First-principles data

According to r²SCANh, TaFe2 [P63/mmc] has a spin moment at the Ta site of 0.40 μ_B and a spin moment at the Fe site of 2.88 μ_B.

According to BLYP, C15 TaV$_2$ has a spin moment at the Ta site of 0.00 μ_B and a spin moment at the V site of 0.00 μ_B.

At the optB86b-vdW level, tantalum trichloride (TaCl$_3$) [C2/m] shows a spin moment at the Ta site of 0.00 μ_B.